First-principles data

| compound | space group | case | method | median heat-carrier MFP [nm] | median v_g (heat carriers) [km/s] | median phonon lifetime (heat-carrying modes) [ps] |
|---|---|---|---|---|---|---|
| CaAg₂F₈ | I422 | at 300 K | r²SCAN | 13 | 1.9 | 6.3 |
| BaSr₂Ge₃O₉ | P1̄ | at 300 K | r²SCAN | 20 | 2.3 | 8.1 |
| LiVO₂ | C2/m | at 600 K | r²SCAN+U | 4.6 | 4.3 | 1.1 |
| La₄NiCo₃O₁₂ | P1̄ | at 300 K | r²SCAN+U | 21 | 2.8 | 7.3 |